- TiN(001)/a-ZrO2/TiN(001) stack with 5.2 × 10¹⁴ cm⁻² of additional O, interface #2: DFT (r2SCAN) (remark: one small model of the interface) density per area of N–Zr bonds joining the electrode to the oxide 1.7 per nm², mean N-Zr bond length across the electrode/oxide interface 2.74 Å, density per area of Ti–O bonds joining the electrode to the oxide 12.9 per nm², mean Ti-O bond length across the electrode/oxide interface 1.90 Å